Computed values

low quartz (silica), As incorporated on the Si sublattice (As_{Si}), μ_tot(q = +1) = 0 μB, μ_tot(q = 0) = 1 μB; DD-r²SCAN (remark: one charge is never the lowest (negative U); such barriers missed their lab check, and real ones can be far lower); classical hole capture barrier at charge 0 from the configuration coordinate diagram: 1.67 eV; Marcus barrier for hole capture in charge state 0: 0.85 eV
beta-silicon nitride, Ta incorporated on the Si sublattice (Ta_{Si}), μ_tot(q = 0) = 1 μB, μ_tot(q = -1) = 0 μB; DD-r²SCAN (remark: the spin is unsure; a lower electronic state was found; such barriers missed their lab check, and real ones can be far lower); classical electron capture barrier at charge 0 from the configuration coordinate diagram: 0.42 eV; Marcus activation energy for electron capture by the defect in charge state 0: 0.14 eV
4H-silicon carbide, Re incorporated on the Si sublattice (Re_{Si}), Si_k site, net magnetic moment 2 μB when the charge is +1 and 1 μB when it is 0; DD-r²SCAN (remark: such barriers missed their lab check, and real ones can be far lower); classical electron capture barrier at charge +1 from the configuration coordinate diagram: 1.71 eV; Marcus activation energy for electron capture by the defect in charge state +1: 0.99 eV
ferroelectric orthorhombic hafnia, Ti incorporated on the Hf sublattice (Ti_{Hf}), μ_tot(q = 0) = 0 μB, μ_tot(q = -1) = 1 μB; HISS (remark: such barriers missed their lab check, and real ones can be far lower); classical electron capture barrier at charge 0 from the configuration coordinate diagram: 0.68 eV; Marcus activation energy for electron capture by the defect in charge state 0: 0.72 eV; classical hole capture barrier at charge -1 from the configuration coordinate diagram: 2.13 eV; Marcus barrier for hole capture in charge state -1: 1.51 eV
diamond cubic Si (Fd-3m), Pt on Si's site next to Sn on Si's site, net spin 1 μB at charge +1 and 0 μB at charge 0; r²SCAN (remark: the spin is unsure; from an extrapolated curve; such barriers missed their lab check, and real ones can be far lower); classical hole capture barrier at charge 0 from the configuration coordinate diagram: 0.03 eV
hexagonal La2O3 (P-3m1), Al on La's site, net spin 1 μB at charge +1 and 0 μB at charge 0; DD-r²SCAN (remark: the host also self-traps holes; from an extrapolated curve; such barriers missed their lab check, and real ones can be far lower); classical hole capture barrier at charge 0 from the configuration coordinate diagram: 0.01 eV
wurtzite GaN (P63mc), Cr on Ga's site, net spin 3 μB at charge 0 and 4 μB at charge -1; r²SCAN (remark: one charge would lose its carrier to a band; from an extrapolated curve; such barriers missed their lab check, and real ones can be far lower); classical hole capture barrier at charge -1 from the configuration coordinate diagram: 1.76 eV
HfZrO4 (HZO) (Pc, #7), Ga incorporated on the Hf sublattice (Ga_{Hf}), spin state with total moment 2 μB for defect charge +1 and 1 μB for defect charge 0, metastable form of the defect at charge +1; r²SCAN (remark: the same atoms are lower as another defect; one charge would lose its carrier to a band; the host also self-traps holes; from an extrapolated curve; such barriers missed their lab check, and real ones can be far lower); classical hole capture barrier at charge 0 from the configuration coordinate diagram: 0.20 eV; Marcus barrier for hole capture in charge state 0: 0.22 eV
wurtzite zinc oxide (P63mc, #186), H interstitial paired with the O vacancy (H_{i}–V_{O}), spin state with total moment 1 μB for defect charge +2 and 0 μB for defect charge +1, metastable form of the defect at charge +1; DD-r²SCAN (remark: one charge is never the lowest (negative U); the pair isn't bound at some charges; such barriers missed their lab check, and real ones can be far lower); classical electron capture barrier at charge +2 from the configuration coordinate diagram: 0.24 eV; Marcus activation energy for electron capture by the defect in charge state +2: 0.13 eV; Marcus barrier for hole capture in charge state +1: 0.01 eV
monoclinic gallium(III) oxide, Fe incorporated on the Ga sublattice (Fe_{Ga}), gallium site having 6 oxygen neighbours, mean distance 2.00 Å, excess of spin-up over spin-down worth 4 μB at charge +1 and 5 μB at charge 0; r²SCAN (remark: the spin is unsure; such barriers missed their lab check, and real ones can be far lower); classical electron capture barrier at charge +1 from the configuration coordinate diagram: 0.43 eV
InGaZnO4 (P2/m), Se on O's site, with its cations ordered, on the O site with 1 Ga + 3 In neighbours at a mean 2.15 Å, net spin 1 μB at charge +1 and 0 μB at charge 0, in a metastable form at charge +1; HISS (remark: one charge is never the lowest (negative U); from an extrapolated curve; such barriers missed their lab check, and real ones can be far lower); classical hole capture barrier at charge 0 from the configuration coordinate diagram: 0.07 eV
cubic boron arsenide, B vacancy (V_{B}), μ_tot(q = -1) = 2 μB, μ_tot(q = -2) = 1 μB; DD-r²SCAN (remark: the spin is unsure; from an extrapolated curve; such barriers missed their lab check, and real ones can be far lower); classical electron capture barrier at charge -1 from the configuration coordinate diagram: 1.35 eV
corundum (aluminum oxide), Os incorporated on the Al sublattice (Os_{Al}), μ_tot(q = 0) = 1 μB, μ_tot(q = -1) = 0 μB; HISS (remark: such barriers missed their lab check, and real ones can be far lower); classical electron capture barrier at charge 0 from the configuration coordinate diagram: 1.74 eV; Marcus activation energy for electron capture by the defect in charge state 0: 1.51 eV
monoclinic ZrO2 (P21/c), S on O's site, on the O site with 3 Zr neighbours at a mean 2.09 Å, net spin 0 μB at charge +6 and 1 μB at charge +5, in a metastable form at charge +6; DD-r²SCAN (remark: it has rearranged away from the named sites; one charge is never the lowest (negative U); an unsure charge correction; one vibration describes it poorly; the host also self-traps holes; such barriers missed their lab check, and real ones can be far lower); classical hole capture barrier at charge +5 from the configuration coordinate diagram: 0.31 eV; Marcus barrier for hole capture in charge state +5: 0.01 eV
wurtzite AlN (P63mc), Ge on N's site, net spin 2 μB at charge +1 and 1 μB at charge 0; HISS (remark: the carrier changes its orbital on the way; from an extrapolated curve; such barriers missed their lab check, and real ones can be far lower); classical hole capture barrier at charge 0 from the configuration coordinate diagram: 1.35 eV